Simulation summary

| Crystal | System | Method | Remark | Log10 of the equilibrium fractional coverage by the intact molecule, ignoring reactions (250 °C) |
|---|---|---|---|---|
| model SiOCH: methylated a-SiO2, 2.8 Si-CH3 nm⁻², 1.4 OH nm⁻² | H2O adsorbed on a full inhibitor layer of bis(dimethylamino)dimethylsilane (bound by SiMe2(NMe2)2 + H* → SiC4H12N* + C2H7N; 0.7 per nm²), 1.45 nm² cell, gas at 10 Pa | transition-state theory on ωB97M-V//r²SCAN+rVV10 | r2SCAN+rVV10 missed its lab check on layers' densities and losses; one patch of a glass that a learned potential made; the slab may have a lower form | -7.9 |